formula	symmetry	method	remark	formation enthalpy [eV/atom]
monoclinic rubidium gallium chloride (RbGaCl₃)	C2/m	DFT-PBEsol	-	-1.5
tetragonal As1 Cu2 Si1 Sr1	I4mm	SG4	-	-0.5
tetragonal lanthanum tin carbide (LaSnC)	P4/nmm	DFT (LDA)	-	0.3
orthorhombic cesium gold arsenide (Cs₂AuAs)	Cmcm	rev-vdW-DF2	doubtful: it includes the strain energy of another functional's geometry	-0.5